Calculated properties

tetragonal Zn5NiTi2 (#139) was studied in PBEsol+DMFT, where its largest lasting moment of a d shell in the paramagnet equals 0.433 μB, its largest instantaneous moment of a d shell equals 1.761 μB and its mass enhancement of the quasiparticles equals 1.414.